Fr2PIBr4 [No. 107] by r2SCAN+D3(BJ)-ATM -> volume 41.5 Å³/atom
Li2MnSnSe4 [No. 82] by SCAN -> largest spin moment on one atom 4.391 μB